Computed values

compound; system; functional; principal ¹³C hyperfine value (smallest in size) [MHz]; principal ¹³C hyperfine value (middle in size) [MHz]; principal ¹³C hyperfine value (largest in size) [MHz]; core-polarization part of the isotropic ¹³C hyperfine coupling [MHz]
diamond (carbon); Be–vacancy pair, charge -3, spin 1/2, about Cs symmetry, nucleus: C with 4 C at 1.49 to 1.55 Å, 1.49 Å from the atom with the most spin, mean of 2 alike; DFT-HSE06; -10.1; -12.2; -12.6; 1.56